- beryllium imide (BeNH) (P4/nmm): rev-vdW-DF2 mean atomic volume 7.2 Å³/atom
- beryllium gallium telluride (BeGa2Te4) (I-4): r2SCAN+rVV10 static relative permittivity 11.2
- lithium palladium indium germanide (LiPd4InGe) (P4/mmm), pair: In Li: PET-MAD, in a cluster expansion on structures that the potential relaxed and DFT didn't (remark: or higher) onset temperature of the fully disordered phase (ML-potential cluster expansion) 4000 K
- barium zinc tin sulfide (BaZnSnS4) (I-4): vdW-DF-cx theoretical electronic band gap 2.22 eV; vs observed: BaZnSnS4 (orthorhombic, Fdd2): band gap 3.25 eV